Calculated properties

V7Ge (Im-3m) by r2SCAN -> volumetric mass density 6.73 g cm⁻³, energy above the convex hull of competing phases 28 meV per atom, cohesive energy of the solid 4.75 eV atom⁻¹, DOS(E_F) 0.86 per eV per atom
Na2UTiO6 (P21/c) by r2SCAN -> average volume per atom 12.2 Å³ per atom
BaCu2GeTe4 (Ama2) by r2SCAN+rVV10 -> net magnetization 0.00 μ_B/atom
Nb5Ge (Cmmm) by BEEF-vdW -> net magnetization 0.00 μ_B/atom
ErPt2Si (Pnma), (201) surface plane by r2SCAN -> E_surf 1.53 J/m2
Hf5O2N5 (C2/m), (20-3) surface by r2SCAN -> E_surf 1.71 J/m2
DyCoGa (Pnma) by r2SCAN -> rms electron velocity at the Fermi level 2.51 10⁵ m/s, a-axis plasma energy ħω_p 1.89 eV, Drude plasma frequency for E ∥ b 2.78 eV, plasma frequency along the c axis 2.31 eV
InGaS3 (P61) by r2SCAN -> average volume per atom 23.9 Å³ per atom